Simulation summary

formula  space group  theory  result
In2Ag10Ca  Fmmm  r²SCAN  Ag 4d orbital occupancy per atom 9.9; E_F-referenced center of mass of the occupied Ag 4d partial DOS -4.90 eV; In 5s orbital occupancy per atom 1.2; E_F-referenced center of mass of the occupied In 5s partial DOS -6.29 eV; In 5p orbital occupancy per atom 2.7; E_F-referenced center of mass of the occupied In 5p partial DOS -3.41 eV
VGa2MgO6  P1  r2SCAN+U  Ga 4s orbital occupancy per atom 0.5; mean energy of the filled gallium 4s states measured from the valence band edge -6.85 eV; Ga 4p orbital occupancy per atom 0.7; mean energy of the filled gallium 4p states measured from the valence band edge -4.90 eV; V 3d orbital occupancy per atom 2.9; mean energy of the filled vanadium 3d states measured from the valence band edge -3.36 eV